Q: What does GGA-PBE give for a TiTaCN(11-20) slab in R3m, No. 160 (4.6 Å thick film)?
A: The work function Φ is 3.88 eV.

Task: estimate the GGA-PBE result for substitutional Cu on the Co site (Cu_Co) in Fe2CoPd in P4/mmm, No. 123 (12.5% Cu substitution).
Answer: density of states within about 0.4 eV of the Fermi energy 0.806 states/eV per atom, spin polarization near EF -59.57 %, total magnetic moment per cell 60.27 μB and maximum site-projected spin moment 2.880 μB

Q: What does GGA-PBE give for an InGa2P2As(100) slab in Imm2, No. 44 (6.1 Å thick film)?
A: The CBM depth below vacuum is 4.63 eV.

Q: What does GGA-PBE give for a Ni3Al4(001) slab in C2/m, No. 12 (13.7 Å thick film)?
A: The surface energy σ is 1.40 J/m^2.

Q: What does GFN1-xTB (tight binding) give for a neutral Nb self-interstitial (Nb_i) in NbW2MoSe8 in Pmm2, No. 25 (calculated in a cell of 24 atoms) (remark: doubtful: the cells may differ in a second way, such as a distortion that only some of them made, so their differences needn't come from the stated change)?
A: The density of states within about 0.4 eV of the Fermi energy is 0.542 states/eV per atom.

Q: What does MEAM (force field) give for Mn3Fe in Pm-3m, No. 221?
A: The atomic volume is 12.3 Å3/atom.

Q: What does GGA-PBEsol give for a neutral Zn antisite on the Cd site (Zn_Cd) in Mg4CdZnO6 in P-3m1, No. 164 (calculated in a cell of 48 atoms)?
A: The calculated width of the largest electronic gap close to EF is 2.360 eV and the calculated occupied-unoccupied gap is 2.360 eV.

Task: estimate the GGA-PBEsol result for L10 NiFe in P4/mmm, No. 123 (biaxially strained by -4.5% in the (001) plane).
Answer: cell parameter a 2.355 Å and c-axis lattice parameter 3.690 Å
When unstrained NiFe (tetrataenite, P4/mmm) is measured, a = 2.533, c = 3.582 Å (X-ray diffraction).

Q: What does RPBE give for substitutional Nb on the Hf site (Nb_Hf) in HfTi2N3 in P-3m1, No. 164 (1 of 4 replaced)?
A: The density of states within about 0.4 eV of the Fermi energy is 0.388 states/eV per atom.

Q: What does GGA-PBEsol give for an AuCuAl2(100) slab in P21/m, No. 11 (6.2 Å thick film)?
A: The surface energy σ is 1.33 J/m^2.

Q: What does BLYP+D3 give for ordered InSe0.5S0.5 in R3m, No. 160?
A: The atomic volume is 29.7 Å3/atom.

Q: What does r²SCAN give for Pb4Hf2TiSnO12 in I4mm, No. 107?
A: The density ρ is 9.368 g cm⁻³, the avg. NN distance rNN is 2.083 Å, the cell parameter a is 8.103 Å, the c-axis lattice parameter is 8.338 Å, the mean Ti–neighbor distance (5 nearest neighbors) is 1.947 Å and the mean Sn–neighbor distance (5 nearest neighbors) is 2.036 Å.

Task: estimate the GGA-PBE result for Y4Bi2NbSbO14 in C2/m, No. 12 (remark: doubtful: the cell and its end members may not have kept one structure).
Answer: energy of mixing ΔE_mix (reference states: Y2BiSbO7 and Y2BiNbO7, both in space group Imma) -1.164 meV/atom

Q: What does GGA-PBEsol give for a wurtzite zinc sulfide(11-20) slab in P63mc, No. 186 (3.8 Å thick film)?
A: The CBM depth below vacuum is 3.29 eV.
In the lab, ZnS (zincblende, F-43m) shows an electron affinity of 3.9 eV.

Task: estimate the PBE+D3 result for a 2D sheet of Mg2Sb2Se3S3 (remark: doubtful).
Answer: CBM depth below vacuum 4.84 eV

Task: estimate the r²SCAN result for MoNiSi in F-43m, No. 216.
Answer: density of states within about 0.4 eV of the Fermi energy 0.597 states/eV per atom, spin polarization near EF 38.74 % and maximum site-projected spin moment 1.411 μB